low-cristobalite SiO2 (101) facet terminated by single silanols at 4.9/nm², O atom (in a molecule with no bond to the surface; bonded to C; accepting 2 H bonds from O) of intact adsorbed tBuCOOH, adsorption density 0.61 nm⁻²
functional: HSE06 ΔSCF on r2SCAN+rVV10 geometries
remark: its lab check passed, but had no case like this
O 1s core-level binding energy (CLBE, from the surface's pre-adsorption vacuum level, aligned to one measured peak): 537.99 eV
E_B(O 1s) − E_B(substrate O 1s): 0.04 eV